DFT results

CsKNaP [P-3m1], (10-10) surface, 9.0 Å film by HSE12s -> calculated smallest direct gap 0.459 eV